r2SCAN-L predicts that SiIn (Amm2) (remark: doubtful) has a DOS within ~0.2 eV of EF of 0.410 states/eV per atom.

AM05 predicts that TaWSi2C4 (P3m1) has a DOS within ~0.2 eV of EF of 0.305 states/eV per atom.

PBEsol+SOC gives YTi2Mn3 (P4/mmm) (in the YTi2Ru3 lattice) (remark: doubtful) a DOS within ~0.2 eV of EF of 1.118 states/eV per atom, a max. atomic spin moment ms of 2.232 μB and a max. abs. orbital moment on a single atom of 0.009 μB.

WC predicts that TaPt (P4/nmm) (-1.5% biaxial strain in the (100) plane) has a DOS within ~0.2 eV of EF of 0.479 states/eV per atom and an average vF of 5.482 10⁵ m/s.

vdW-DF-cx gives Y2Cu3Zn (R-3m) a DOS within ~0.2 eV of EF of 0.696 states/eV per atom.

LAK gives TiAl2 (Cmmm) a DOS within ~0.2 eV of EF of 0.386 states/eV per atom.

vdW-DF3-opt2 gives PdAuIn2 (P4/mmm) a DOS within ~0.2 eV of EF of 0.292 states/eV per atom and an average vF of 9.766 10⁵ m/s.

HISS gives AgZr3 (I4/mmm) (in the MgZr3 lattice) a DOS within ~0.2 eV of EF of 1.026 states/eV per atom and an average vF of 2.993 10⁵ m/s.

DFT-PBEsol gives TiCoSi (P-62m) (under uniaxial strain of +2.4% in the [11-20] direction, other dimensions fixed) a DOS within ~0.2 eV of EF of 0.774 states/eV per atom, an E_strain of 7.376 meV atom⁻¹ and a σ_uniaxial (tensile > 0) of 7.452 GPa.

rVV10 gives ZrMoSe2Te2 (P2/m) a DOS within ~0.2 eV of EF of 0.635 states/eV per atom, a spin polarization ratio near the Fermi energy of -5.41 %, a G_VRH of 23.21 GPa, a polycrystalline Young's modulus (Hill) of 57.35 GPa, a max. atomic spin moment ms of 0.424 μB and a νH of 0.235.

DFT-PBEsol predicts that Ga3SeS (P2/m) has a DOS within ~0.2 eV of EF of 0.272 states/eV per atom, a G_VRH of 33.81 GPa, a polycrystalline Young's modulus (Hill) of 82.38 GPa, a νH of 0.218, an isotropic aggregate VP of 4.147 km s⁻¹ and a transverse wave speed cT in a polycrystalline solid of 2.490 km s⁻¹.

r2SCAN-L predicts that CrC (chromium monocarbide) (Fm-3m) has a DOS within ~0.2 eV of EF of 0.653 states/eV per atom, an average vF of 2.401 10⁵ m/s, a spin polarization ratio near the Fermi energy of 71.14 % and a max. atomic spin moment ms of 2.023 μB.

DFT-HSE06 gives MgNbPt2 (P4/mmm) (remark: doubtful) a DOS within ~0.2 eV of EF of 0.285 states/eV per atom and an average vF of 7.942 10⁵ m/s.

DFT-PBEsol predicts that LaAl (P63/mmc) (in the SrAl lattice) has a DOS within ~0.2 eV of EF of 1.621 states/eV per atom.

HSEsol gives WGe (P213) (-4.5% uniaxial deformation along [111]) a DOS within ~0.2 eV of EF of 0.465 states/eV per atom, an E_strain of 35.54 meV atom⁻¹ and a σ_uniaxial (tensile > 0) of -17.14 GPa.

DFT-HSE06 gives BeHgPb2As4 (I-42m) a DOS within ~0.2 eV of EF of 0.062 states/eV per atom.

HSE12s predicts that MgHf2Sn (P4/mmm) has a DOS within ~0.2 eV of EF of 0.605 states/eV per atom and an average vF of 5.745 10⁵ m/s.

DFT (LDA) predicts that Zr3O (R-3c) has a DOS within ~0.2 eV of EF of 0.449 states/eV per atom.

WC+SOC predicts that Hf3ZrN (Pm-3m) has a DOS within ~0.2 eV of EF of 0.835 states/eV per atom.

SCAN predicts that CaLaS2 (R-3m) has a DOS within ~0.2 eV of EF of 0.387 states/eV per atom and an average vF of 5.621 10⁵ m/s.

HISS predicts that AlNb5 (Cmmm) (pressure: 7.5 GPa) has a DOS within ~0.2 eV of EF of 0.702 states/eV per atom.

DFT-PBEsol gives CdSn4Te5 (I4) a DOS within ~0.2 eV of EF of 0.104 states/eV per atom, a G_VRH of 24.13 GPa, a polycrystalline Young's modulus (Hill) of 62.01 GPa, a C11 of 104.8 GPa, a C12 of 32.60 GPa and a C13 of 8.92 GPa.

WC gives ScGe (scandium monogermanide) (Cmcm) a DOS within ~0.2 eV of EF of 0.518 states/eV per atom and an average vF of 4.378 10⁵ m/s.

DFT-HSE06 gives VZn3 (P63/mmc) a DOS within ~0.2 eV of EF of 0.237 states/eV per atom, a spin polarization ratio near the Fermi energy of -23.18 % and a max. atomic spin moment ms of 1.616 μB.